orthorhombic TlBiMo2O8 in Pccm | DFT-r2SCAN | density 6.46 g/cm3 | energy relative to competing phases 11 meV atom⁻¹ | cohesive energy Ec 5.05 eV/atom
2H-TaS2 | r²SCAN+rVV10 | density 6.96 g/cm3 | electronic DOS g(EF) 0.56 per eV per atom [experiment: density = 6.86 g/cm³ (hexagonal)]
orthorhombic BaPdO2 in Cmcm | DFT-r2SCAN | density 6.02 g/cm3 | cohesive energy Ec 4.76 eV/atom
tetragonal Ba2SeCl2 in I4/mmm | r²SCAN+rVV10 | density 4.92 g/cm3 | energy relative to competing phases 159 meV atom⁻¹ | cohesive energy Ec 4.57 eV/atom
Li2PbF4 in I422 | DFT-r2SCAN | density 5.46 g/cm3 | energy relative to competing phases 113 meV atom⁻¹ | cohesive energy Ec 4.15 eV/atom
rhombohedral Ca6Ga7Nb3O24 in R-3c | DFT-r2SCAN | density 4.75 g/cm3 | energy relative to competing phases -30 meV atom⁻¹ | cohesive energy Ec 5.77 eV/atom
CaCdCl4 in R-3m | r²SCAN+rVV10 | density 3.13 g/cm3 | energy relative to competing phases 26 meV atom⁻¹ | cohesive energy Ec 3.56 eV/atom
tetragonal Sc2Cu2In in P4/mbm | DFT-r2SCAN | density 6.16 g/cm3 | energy relative to competing phases -36 meV atom⁻¹ | cohesive energy Ec 4.07 eV/atom | electronic DOS g(EF) 0.69 per eV per atom